First-principles data

Crystal; Space group; Method; Result
C10H21ClCuN3Si; P-1, No. 2; r2SCAN+rVV10; "average N Bader charge -1.37 e; average H Bader charge 0.03 e; average Cu Bader charge 0.55 e; average Si Bader charge 2.99 e; average C Bader charge 0.06 e; average Cl Bader charge -0.66 e"
Mg2Pd2Zn; Immm, No. 71; r²SCAN; "principal component of the electric field gradient at the magnesium site -1.34 ×10²¹ V/m²; asymmetry parameter of the electric field gradient at Mg 0.48; magnitude of the Mg quadrupole coupling constant 6.45 MHz; highest-frequency Mg NQR line 1.86 MHz; principal component of the electric field gradient at the palladium site -12.7 ×10²¹ V/m²; asymmetry parameter of the electric field gradient at Pd 0.44"
Sr2CuAu2; C2/m, No. 12; r²SCAN; "reflectance at 450 nm 43 %; reflectance at 550 nm 51 %; reflectance at 633 nm 56 %; reflectance at 650 nm 57 %"
ScNpO4; Cmmm; r2SCAN shifted to the HSE06 gap; "long-wavelength refractive index 2.16; high-frequency dielectric constant 4.66; refractive index at 589 nm 2.25; long-wavelength refractive-index anisotropy 0.327; birefringence at 589 nm 0.443; constringence 15"
Zr6IrGe2; P-62m; r²SCAN; "number of 4d electrons per zirconium atom in filled states 3.1; occupied Zr 4d band centre relative to EF -1.70 eV; number of 5d electrons per iridium atom in filled states 7.8; occupied Ir 5d band centre relative to EF -3.44 eV; number of 4s electrons per germanium atom in filled states 1.4; occupied Ge 4s band centre relative to EF -8.69 eV"
Ba2Fe2P2N; C2/m, No. 12; r²SCAN; energy separation to the next valence band of the same spin 0.00 eV
EuNi2PH; Cmcm; r²SCAN; heat of formation -0.76 eV/atom
InSb; P42/mnm; r2SCAN+rVV10; DOS at the Fermi level (SOC included) 0.006 per eV per atom
Ag2NiSnF8; P2/m, No. 10; HSE06; computed E_gap 3.15 eV
Ca4AgSn3; P4/mmm, No. 123; r²SCAN; "Ca 3d partial density of states at the Fermi level per eV per Ca atom 0.20; Ag 4d partial density of states at the Fermi level per eV per Ag atom 0.011; Sn 5s partial density of states at the Fermi level per eV per Sn atom 0.039; Sn 5p partial density of states at the Fermi level per eV per Sn atom 0.40"
Y4RhSb; P21/m, No. 11; r²SCAN; "interband part of Im ε(ω) at a photon energy of 3 eV 12; interband part of Im ε(ω) at a photon energy of 5 eV 7.5"
C5H18B9N; P-1; r2SCAN+rVV10 shifted to the HSE06 gap; "long-wavelength refractive index 1.82; high-frequency dielectric constant 3.30; refractive index at 589 nm 1.87; long-wavelength refractive-index anisotropy 0.224; birefringence at 589 nm 0.270; constringence 21"